## TaV2C (space group Cmcm)
PBEsol results
ρ(300 K) with SOC for 8 nm × 8 nm wire: 33.2 uOhm cm

## orthorhombic ScIrSi (space group Pnma)
PBEsol results
ρ(300 K) with SOC for 8 nm × 8 nm wire: 95.8 uOhm cm